Al$_{6}$Li$_{5}$H$_{5}$ (I4/mmm, tetragonal) / r²SCAN+rVV10 / difference between the maximum and minimum plasma frequencies 8.45 eV
Bi$_{13}$Ni$_{4}$I$_{6}$ (P2/m, monoclinic) / r²SCAN+rVV10 / difference between the maximum and minimum plasma frequencies 3.55 eV
IrBaN (P4/mmm, tetragonal) / r²SCAN+D3 / difference between the maximum and minimum plasma frequencies 7.15 eV
In$_{3}$Hf$_{4}$C$_{2}$Cl$_{2}$ (P-3m1, trigonal) / r²SCAN+rVV10 / difference between the maximum and minimum plasma frequencies 4.07 eV
LaCu4PO (Cmcm) / r²SCAN+rVV10 / difference between the maximum and minimum plasma frequencies 4.42 eV
Ba3N (P63/mcm) / r²SCAN+D3 / difference between the maximum and minimum plasma frequencies 0.90 eV
SrTe$_{2}$Cl (Cmcm, orthorhombic) / r²SCAN+rVV10 / difference between the maximum and minimum plasma frequencies 7.89 eV